Calculated properties

hybrid DFT (HSE06) gives C12H11IN2S (Cc) a theoretical least direct gap of 3.88 eV, a theoretical band gap with spin-orbit coupling of 3.67 eV and a theoretical least direct gap with spin-orbit coupling of 3.67 eV.
r²SCAN + SOC predicts that LiBC4N4 (P-43m) has a valence spin splitting of 0.00 meV, a conduction split off energy of 0.010 eV and a conduction spin splitting of 0.00 meV.